rev-vdW-DF2 run on formation of HfI3* and HI* from HfI4* and H* on the silicon-terminated HfSi(210) surface (indexed with b < c < a) finished: length of the breaking Hf-I bond in the transition state = 3.04 Å, d(I–H) at the transition state for the incipient bond = 1.79 Å, rigid-slab imaginary frequency at the first-order saddle point, given as a positive number = 459 cm⁻¹, net atomic Bader charges summed over the adsorbate in the transition state = -0.41 e, ZPVE correction to the forward barrier height = -0.07 eV